Calculations on bis(tert-butylimido)bis(dimethylamido)molybdenum adsorbed on a full inhibitor layer of acetylacetone (enol) (bound by Hacac → C5H7O2* + ½ H2; 3.4 per nm²), less one molecule per cell, on clean TiN (100) facet (surface cell area 1.78 nm²) with transition-state theory on r2SCAN+rVV10 (remark: not checked against measurements; with estimated vibrations) yield an Arrhenius activation energy Ea,des for desorption of the intact molecule, T = 250 °C of 0.72 eV, a log10 of the frequency factor for molecular desorption in s⁻¹ at 250 °C of 19.7, a log10(k_des/s⁻¹) for molecular desorption at 150 °C of 11.1 and a log10(k_des/s⁻¹) for molecular desorption at 250 °C of 12.7.